Calculated properties

[PBEsol] amorphous SiO2 with a surface OH density of 4.1 nm⁻², band of the symmetric C-H stretch of CH3 bonded to O (3 modes per cell) at the reacting site before the step O-H* + O-Hf(OMe)3* → (O)2Hf(OMe)2* + MeOH (earlier: Hf(OMe)4 monomer binds at O-H and loses OMe as MeOH), in-plane cell area of 1.5 nm² (remark: not checked against measurements; one small patch, and a learned potential made the glass): infrared intensity (per cell, field normal to the surface) = 110 km/mol